First-principles data

When the (11-20) face of Zr2TiNbN4 [P-6m2, no. 187] (7.6 Å thick film) is calculated with r2SCAN, the work function is 3.9 eV.